1. WMoSe4, sheet, +1% biaxial strain in its plane: HSE06 calculated energy band gap 1.85 eV
2. cubic perovskite AlLaO3, [001], [110] shear strain component = +1.12%: HSE06@PBE calculated energy band gap 5.09 eV [observed: unstrained AlLaO3 (amorphous): band gap 5.6 eV]
3. rutile F2Mn: r2SCAN0 calculated energy band gap 6.14 eV [observed: band gap 9.0 eV (rutile)]
4. ordered Hf0.5Ti0.5Ge in Pmn2_1, no. 31, constrained to the HfTiSi2 lattice: PBEsol calculated energy band gap 0.00 eV
5. wurtzite BeO in P63mc: GW (G0W0 from LDA) calculated energy band gap 10.70 eV [observed: band gap 10.4 eV]
6. Ba2HfO6Ti in Fm-3m, no. 225: WC calculated energy band gap 2.46 eV [observed: BaHf0.5Ti0.5O3 (alloy, amorphous): optical gap 4.6 eV (film, spectroscopic ellipsometry)]
7. BaLi2Se2 in I4/mmm, no. 139: WC calculated energy band gap 1.61 eV
8. ordered Sn0.5Ge0.5S in P4mm, no. 99: PBE calculated energy band gap 0.27 eV